Calculated properties

[HSE06 on r2SCAN geometries] amorphous InGaZnO4 of low density (4.75 g/cm³), O atom (neighbours Ga at 1.84 Å (which has 4 O), Ga at 1.89 Å (4 O), In at 2.31 Å (4 O); 3.07 Å from the defect) at an O vacancy (charge +1; the missing O was bonded to 2 In, 1 Ga and 1 Zn; nearest metals Ga at 1.9 Å, Zn at 2.4 Å, In at 2.7 Å, In at 2.8 Å and Zn at 3.4 Å) (remark: not checked against measurements; a learned potential made the glass; this form is never the stable one in HSE06): isotropic component of the ¹⁷O hyperfine tensor = -64.0 MHz, ¹⁷O hyperfine coupling Axx (smallest-magnitude principal value) = -48.6 MHz, intermediate-magnitude principal value of the ¹⁷O hyperfine tensor = -48.9 MHz, principal ¹⁷O HFCC (largest in magnitude) = -94.5 MHz